Simulation summary

Te-doped InP (F-43m, 3.1×10²⁰ cm⁻³, 1.56% of P sites substituted), neutral dopants in a periodic supercell, lattice constants fixed at the undoped r2SCAN+rVV10 values, without SOC by TASK on r²SCAN geometries (remark: the same calculation in HSE06 missed its lab check) => calculated change in the band gap on doping (between the host-like band edges) -0.003 eV